SevenNet-0 (machine-learned potential) predicts that the Ag-Zn-Al-Sn compound Ag₃Zn₃AlSn (Pm) has an enthalpy of formation of 0.0 eV atom⁻¹.